{"formula": "SnPb4Ge5", "sg": "Imm2", "xc": "PET-OMat-S (machine-learned potential)", "lowest ω_opt(Γ) (< 0 if imaginary) [cm-1]": 33.36}
{"formula": "ordered Ge0.5Si0.5O2", "sg": "P2", "case": "-1.5% strain along the [001] axis, no transverse cell relaxation", "xc": "r²SCAN", "lowest ω_opt(Γ) (< 0 if imaginary) [cm-1]": 66.23, "one-third of the trace of the high-frequency dielectric tensor": 2.659, "orientationally averaged refractive index in the long-wavelength limit": 1.631}
{"formula": "K2PtSeS", "sg": "Pmmm", "case": "(001)-plane biaxial strain: -2.4%", "xc": "PBE", "lowest ω_opt(Γ) (< 0 if imaginary) [cm-1]": 34.93}
{"formula": "Al5P3As2", "sg": "R3m", "xc": "PET-OMat-S (machine-learned potential)", "lowest ω_opt(Γ) (< 0 if imaginary) [cm-1]": 55.60}
{"formula": "KAuO5", "sg": "Ibam", "xc": "MACE-MPA-0+D3(BJ) (machine-learned potential)", "remark": "doubtful: it relaxed to a cell whose proportions differ from the given one's by over 8%", "lowest ω_opt(Γ) (< 0 if imaginary) [cm-1]": -519.7}
{"formula": "In2GaAlO6", "sg": "P-6m2", "xc": "LDA", "lowest ω_opt(Γ) (< 0 if imaginary) [cm-1]": 89.40}
{"formula": "BeCd2HgS4", "sg": "Pmm2", "xc": "PBEsol", "lowest ω_opt(Γ) (< 0 if imaginary) [cm-1]": 30.78}
{"formula": "WSi2", "sg": "Immm", "case": "lattice fixed to that of TiSi2", "xc": "PBEsol", "lowest ω_opt(Γ) (< 0 if imaginary) [cm-1]": 232.7}